Simulation summary

Ga12Ni2Mg5 [Cmmm]
functional: r²SCAN
reflectivity for light of wavelength 450 nm: 70 %
reflectivity for light of wavelength 550 nm: 72 %
reflectivity for light of wavelength 633 nm: 72 %
reflectivity for light of wavelength 650 nm: 71 %

C5H6N4O4 [P21/c]
functional: r2SCAN+rVV10
energy above the ground-state hull: 575 meV/atom
cohesive energy of the solid: 4.46 eV/atom
D_calc: 1.71 g/cm³

Sc5O5N [C2/m]
functional: r²SCAN
volume: 11.6 Å^3/atom

Zr3N [Cmme]
functional: r²SCAN
bare conduction-electron plasma energy Ep: 2.35 eV
minimum unscreened plasma energy over polarizations: 2.18 eV
lowest plasmon energy: 16.75 eV
−ε1/ε2 at 633 nm: 0.17
absorptance averaged over the solar spectrum in the opaque limit: 41 %
daylight transmittance of a 10 nm film: 23 %

ZrCoRhAl [F-43m]
functional: r²SCAN
imaginary dielectric function ε2 (interband only) at 3 eV: 15
imaginary dielectric function ε2 (interband only) at 5 eV: 12

PrCuAl [P-62m]
functional: r²SCAN
volume: 20.9 Å^3/atom

SrTeO4 [I41/a]
functional: r²SCAN
energy spacing of the two uppermost valence bands: 0.00 eV

Sr3As4 [Fdd2]
functional: r2SCAN+rVV10
electron effective mass m*: 0.49 m_0